Calculated properties

[DFT (r2SCAN)] BiLiS2 (space group R-3m), (10-14) slab: surface formation energy = 0.27 J/m2
[r2SCAN+rVV10] Sc2TeS2 (space group Immm), (011) surface: surface formation energy = 0.51 J/m2
[r2SCAN+rVV10] CrGa15Bi8P8 (space group C2), (201) surface: surface formation energy = 0.72 J/m2
[DFT (r2SCAN)] Ga31O48B (space group P1), (111) slab: surface formation energy = 1.29 J/m2
[DFT (r2SCAN)] hexagonal diplatinum silicide, (21-31) slab: surface formation energy = 1.54 J/m2
[DFT (r2SCAN)] pyrochlore-type lanthanum zirconate, (111) slab (remark: may be polar): surface formation energy = 1.49 J/m2
[DFT (r2SCAN)] AlScCO (space group R-3m), (01-15) slab: surface formation energy = 1.69 J/m2
[DFT (r2SCAN)] CaSr2TeO6 (space group P21/c), (011) slab (remark: perhaps lowered by a distortion): surface formation energy = 1.26 J/m2
[r2SCAN+rVV10] LuKGe2O6 (space group C2/c), (11-1) slab: surface formation energy = 0.90 J/m2
[r2SCAN+rVV10] Cu4HfTe4 (space group R3m), (10-11) surface: surface formation energy = 0.52 J/m2
[DFT (r2SCAN)] ζ-Sn3Cu10 (space group P63/m), (0001) slab: surface formation energy = 1.21 J/m2
[DFT (r2SCAN)] Ga2Mg2BaN4 (space group Cm), (40-1) slab: surface formation energy = 1.08 J/m2